single oxygen vacancy near the interface between (100)-oriented orthorhombic Hf₀.₅Zr₀.₅O₂ and the amorphous SiO₂ beneath it, 3.0 Å into the orthorhombic Hf0.5Zr0.5O2 from interface 1, total charge +2, reaction: H in the O vacancy + H on a nearby anion → the vacancy + H2 | HISS + transition-state theory with a kT/h prefactor (remark: one path at one site in one model; the reactants have a lower arrangement; not checked against measurements) | log10(kf/s⁻¹) with zero-point energy correction at 125 °C 6.2 | log10(kf/s⁻¹) with zero-point energy correction at 400 °C 9.2
Ta self-diffusion along the Σ7 (321)[-111] symmetric tilt grain boundary in bcc Ta | r2SCAN (remark: this method missed its lab check) | formation energy of a Ta vacancy, E_f^vac 1.50 eV
β-Si₃N₄(0001) with NH₂ at 6.0 × 10¹⁴ cm⁻² and NH at 6.0 × 10¹⁴ cm⁻², reaction N-H* + Ta(NtBu)(NEt2)3 → N-Ta(NHtBu)(NEt2)3* (addition across a double bond), 1.50 nm² surface cell | r²SCAN+rVV10 | length of the newly formed H–N bond in the product 1.02 angstrom | length of the newly formed Ta–N bond in the product 2.24 angstrom
one Ar atom on free-standing graphene with a divacancy whose 4 rim atoms each carry one H, activated complex for permeation | r²SCAN+rVV10 | hole widening, mean in-plane move of the nearest H atoms away from the penetrating species 0.35 angstrom | maximal single-atom displacement in the host sheet 0.94 angstrom | sheet deformation energy 3.36 eV | total magnetic moment 0.00 μ_B